First-principles data

[rev-vdW-DF2] acetic acid on clean Rh(111), coverage 1.01 per nm², intact: shortest O(adsorbate)-Rh(surface) bond length = 2.13 Å